Q: What does r2SCAN+rVV10 give for the reaction O-Co(C5H5)* + H2O → O-Co(OH)* + CpH (co-reactant's ligand exchange; following O-H* + CoCp2 → O-Co(C5H5)* + CpH; the grafted Co is bonded to one O and one OH of the surface) on α-cristobalite SiO2(101) terminated by 4.9 non-geminal single silanol groups per nm² (in-plane supercell area 1.63 nm²) (remark: its electronic state is in doubt; the reference surface isn't in its lowest form; the reference surface relaxed to a lower form)?
A: The ZPE correction to the activation barrier, relative to the adsorbed state is -0.18 eV and the ZPE(adsorbed state before reaction) − ZPE(separated reactants) is 0.15 eV.

Q: What does r2SCAN+rVV10 give for the etch step F(g) → F (on its neighbour Ge), with none of the surface's bonds parted (the first reaction of F• near the Ge-Ge back bond of (*Ge)GeF3; once the site has reacted with 2 F2) on F-terminated Si0.5Ge0.5(100)-(2×1) surface with one F per dimer atom (1.22 nm² slab cell) (remark: its electronic state is in doubt; one random arrangement of the alloy; the etchant has already bound at the start; the saddle may be that of another motion)?
A: The zero-point vibrational energy correction to the reaction barrier from the path's starting geometry is -0.03 eV and the ΔZPE of the transition state relative to the separated reactants is 0.02 eV.

Q: What does r2SCAN+rVV10 give for the reaction H* + H* → H2(g) (recombinative desorption; both atoms leave one Ge atom) with both atoms from the first of two neighbouring top atoms that aren't dimerised (GeH-H and GeH-H) on hydrogen-passivated silicon (001) surface with 2×1 periodicity (in-plane supercell area 2.36 nm²)?
A: The zero-point energy difference between transition state and initial state is -0.11 eV and the zero-point vibrational energy (ZPVE) correction to the reaction energy for forming the separated products is -0.14 eV.

Q: What does r2SCAN+rVV10 give for the reaction SiH3* → SiH2* + H* (decomposition of an adsorbed fragment; the group's H moves to a surface Si atom that is three or more bonds from its site, and its Si atom bonds to a surface Si atom that is two bonds from its site) at the two atoms of one dimer (Si-SiH3 and Si-H) on otherwise clean Si(001)-(2×1) with one subsurface C atom directly below the reaction site (in-plane supercell area 2.36 nm²)?
A: The zero-point energy difference between transition state and initial state is -0.08 eV.

Task: estimate the r2SCAN+rVV10 result for the reaction Mg(C5H5)2(g) + H* → MgC5H5* + C5H6(g) (exchange with a surface group; the molecule's C atom bonds to the surface group's H atom, and the rest of the molecule stays on the surface) at a surface N adatom on InN(0001)-(2×2):H with N adatoms (in-plane supercell area 1.30 nm²) (remark: the saddle covers only a later part of the step).
Answer: ZPE correction to the activation barrier, relative to the adsorbed state -0.13 eV and ZPE(TS) − ZPE(separated reactants) -0.12 eV

Task: estimate the r2SCAN+rVV10 result for the etch step (*N)3Si(NH2) + H2O(g) → (*N)3Si(OH) + NH3(g) (H2O replacing NH2) on amorphous Si3N4 with 4.3 NH2 and 4.3 NH per nm² (at the Si that starts bonded to N at 1.72, N at 1.75, N at 1.77 and N at 1.77 Å, whose 1.72 Å bond breaks, 1.16 nm² cell) (remark: one patch of a glass that a learned potential made; one site of one small amorphous model; the surface is metastable, as it has a lower form).
Answer: zero-point energy correction to the barrier relative to the adsorbed reactant -0.01 eV, ΔZPE (separated reactants → TS) 0.09 eV and ΔE_ZPE of adsorption into the pre-reaction state 0.11 eV

Task: estimate the r2SCAN+rVV10 result for the etch step Cl2(g) → Cl (on its neighbour Ge) + Cl (on the site's own Ge), with the surface's Ge-Ge (the named bond) parted (the first reaction of Cl2 near the Ge-Ge back bond of (*Ge)2GeCl2; once the site has reacted with 1 Cl2) on Ge(100) 2×1 with both atoms of every dimer bearing one Cl (1.28 nm² slab cell) (remark: includes the strain of a crowded layer).
Answer: ZPE correction to the activation energy from the adsorbed state -0.01 eV, ΔZPE of the transition state relative to the separated reactants 0.00 eV, ZPE correction to E_ads before reaction 0.01 eV and zero-point energy correction to the reaction energy, from separated reactants to product 0.04 eV

Task: estimate the r2SCAN+rVV10 result for the reaction O-H* + (O)2TiCl2* → (O)3TiCl* + HCl (later ligand exchange; following O-H* + TiCl4 → O-TiCl3* + HCl and then O-H* + O-TiCl3* → (O)2TiCl2* + HCl; the grafted Ti is bonded to two O of the surface) on anatase TiO2(001) with a terminal hydroxyl coverage of 4.7 OH/nm² (in-plane supercell area 1.28 nm²).
Answer: zero-point energy difference between transition state and initial state 0.00 eV